DFT results

When CsCl-type CsBr in Pm-3m is calculated with LDA, the directional harmonic mean hole mass ⟨1/mh*⟩⁻¹ is 0.885 m_e.

We ran RPA@r²SCAN on HfTiS3Se in Cm and found that its ΔHf is -1.56 eV per atom.

When Cr₂MoVN₄ in P6̄m2, no. 187 ((0001)-plane biaxial strain: -2.25%) is calculated with r2SCAN, the lattice strain Δd/d0 of the (0001) planes is 1.093 %.

We ran HSE06 on CoCu₄Al₂ in R3̄m, no. 166 (remark: doubtful) and found that its ΔHf is -0.10 eV per atom.